{"formula": "MoAt₃", "sg": "P6₃/mcm, #193", "xc": "r2SCAN+rVV10", "convex hull distance ΔE_hull [meV atom⁻¹]": 33, "density [g/cc]": 7.79, "spin-orbit-corrected formation energy per atom [eV atom⁻¹]": -0.007}
{"formula": "ZnCoSrP", "sg": "P4/nmm, #129", "xc": "r2SCAN+rVV10", "calculated electronic band gap [eV]": 0.00}
{"formula": "InMgSr₆", "sg": "I4/mmm, #139", "xc": "r²SCAN", "PDOS(E_F) of strontium 4d orbitals per eV per atom of Sr": 0.61, "PDOS(E_F) of indium 5s orbitals per eV per atom of In": 0.031, "PDOS(E_F) of indium 5p orbitals per eV per atom of In": 0.74}
{"formula": "Hf5Ti5Si6", "sg": "Amm2", "xc": "r²SCAN", "d_NN(Ti–Si) [Å]": 2.62, "d_NN(Ti–Ti) [Å]": 2.62, "d_NN(Hf–Si) [Å]": 2.66}
{"formula": "RhLa₆Ge₂S₁₄", "sg": "P1, #1", "xc": "r²SCAN", "volume [Å³ per atom]": 23.6}
{"formula": "Sr₂SnO₈H₈", "sg": "P2₁/c, #14", "xc": "r²SCAN", "band gap pressure coefficient [meV/GPa]": 79.1, "calculated bandgap volume deformation potential α_V [eV]": -4.62, "calculated dE_g^dir/d ln V [eV]": -4.67, "bulk modulus (K) [GPa]": 58.4}
{"formula": "Sc₈C₃NS₄", "sg": "R3̄m, #166", "xc": "r²SCAN", "EFG tensor eigenvalue V_zz for C [×10²¹ V/m²]": 0.21, "asymmetry parameter η of the C EFG tensor": 0.40, "EFG tensor eigenvalue V_zz for N [×10²¹ V/m²]": 0.09, "asymmetry parameter η of the N EFG tensor": 0.00, "magnitude of C_Q(N) [MHz]": 0.042, "position of the highest-frequency peak in the nitrogen NQR spectrum [MHz]": 0.032}
{"formula": "Ba2LaFe3O8", "sg": "P4/mmm", "xc": "r2SCAN+U", "convex hull distance ΔE_hull [meV atom⁻¹]": 3, "density [g/cc]": 6.21}
{"formula": "AuV₂", "sg": "C2/m, #12", "xc": "r²SCAN", "C11 [GPa]": 242, "C12 [GPa]": 116, "C13 [GPa]": 112, "C22 [GPa]": 189, "C23 [GPa]": 145, "C33 [GPa]": 215}
{"formula": "Ce2Ir7", "sg": "R-3m", "xc": "r²SCAN", "D(E_F) with spin-orbit interaction [per eV per atom]": 0.98}
{"formula": "LiSCN", "sg": "Pnma, #62", "xc": "r²SCAN", "shear modulus μ [GPa]": 12.8, "tensile modulus [GPa]": 32.3, "Poisson's ratio ν": 0.26, "density [g/cc]": 1.79, "bulk modulus (K) [GPa]": 22.6, "universal elastic anisotropy index": 1.7}
{"formula": "YIrAl", "sg": "Pnma", "xc": "r²SCAN", "shear modulus μ [GPa]": 40.7, "tensile modulus [GPa]": 111, "Poisson's ratio ν": 0.36, "density [g/cc]": 8.93, "bulk modulus (K) [GPa]": 129, "universal elastic anisotropy index": 0.74}
{"formula": "Ca3Pb", "sg": "Pm-3m", "xc": "r²SCAN", "volume [Å³ per atom]": 32.0}
{"formula": "TaAlO₄", "sg": "I4₁md, #109", "xc": "r²SCAN", "band gap pressure coefficient [meV/GPa]": 1.4, "calculated bandgap volume deformation potential α_V [eV]": -0.34, "calculated dE_g^dir/d ln V [eV]": -0.34, "bulk modulus (K) [GPa]": 236}
{"formula": "PrCe₂Na₃S₆", "sg": "C2/m, #12", "xc": "r2SCAN shifted to the HSE06 gap", "remark": "4f levels left out", "direct absorption onset at α = 1 μm⁻¹ [eV]": 2.90, "calculated optical absorption onset relative to E_g [eV]": 0.06, "direct absorption onset at α = 10 μm⁻¹ [eV]": 5.31, "direct absorption coefficient at 589 nm [per μm]": 0.00, "theoretical maximum power conversion efficiency of a 0.5 μm thick solar cell from direct absorption [%]": 5.0}
{"formula": "CrGeS₃", "sg": "R3̄, #148", "xc": "r2SCAN+rVV10", "electron band mass [m₀]": 1.80}
{"formula": "K₄I₂O₉", "sg": "P6₃/mmc, #194", "xc": "r²SCAN", "effective mass of electrons in the (001) plane [m₀]": 0.79, "m_e*[001] [m₀]": 0.70}
{"formula": "RbHgF4", "sg": "C2/c", "xc": "r²SCAN", "d_NN(Hg–F) [Å]": 2.03, "d_NN(Rb–F) [Å]": 2.77}
{"formula": "Sr2PdPtO6", "sg": "R-3", "xc": "r2SCAN shifted to the HSE06 gap", "n(E ⊥ c) at 589 nm": 4.23, "refractive index along the c axis at 589 nm": 4.45}
{"formula": "Sc2Pt4GaAl", "sg": "Amm2", "xc": "r²SCAN", "remark": "metallic, and in good metals electrons carry most of the heat", "K/μ": 3.10, "P-wave velocity V_P [km s⁻¹]": 4.34, "shear sound velocity [km s⁻¹]": 2.06, "mean acoustic wave velocity [km s⁻¹]": 2.32, "T_Debye [K]": 271, "theoretical minimum κ_L [W/mK]": 0.73}
{"formula": "Ru₂Mg₂As", "sg": "P4/mbm, #127", "xc": "r²SCAN", "C_abs/V of a small sphere in water (400–700 nm) [μm²/μm³]": 16, "C_abs/V of a small sphere in water (700–1350 nm) [μm²/μm³]": 3.4}
{"formula": "TcBr₃Cl", "sg": "Cc, #9", "xc": "HSE06", "calculated minimum vertical gap between the valence and conduction bands [eV]": 2.41}
{"formula": "Ba3Cu2O5", "sg": "Immm", "xc": "r²SCAN", "hole eff. mass (b direction) [m₀]": 0.33, "hole effective mass along c [m₀]": 16, "effective hole mass parallel to a [m₀]": 26}
{"formula": "CaLu2O4", "sg": "Cmcm", "xc": "HSE06", "calculated minimum vertical gap between the valence and conduction bands [eV]": 4.97, "calculated band gap including spin-orbit coupling [eV]": 4.73, "calculated lowest direct energy gap with spin–orbit effects [eV]": 4.95}